## GaN, Au replacing Ga, charge 0, spin 1, about Cs symmetry, nucleus: Ga with 4 N at 1.93 to 1.96 Å, 3.12 Å from the atom with the most spin, mean of 2 alike
r2SCAN on HSE06 geometries results
remark: the ground state is unsure
⁶⁹Ga quadrupole coupling constant: 5.96 MHz
atomic spin population (Voronoi partitioning): 0.004 electrons

## β-Ga<sub>2</sub>O<sub>3</sub> in C2/m, vanadium replacing Ga, charge +1, spin 1/2, on the Ga site with 6 O at a mean 2.00 Å, about Cs symmetry, nucleus: Ga with 4 O at 1.82 to 1.89 Å, 3.34 Å from the atom with the most spin, mean of 2 alike
r2SCAN on HSE06 geometries results
remark: the sign means little, as η is near 1
⁶⁹Ga quadrupole coupling constant: 23.7 MHz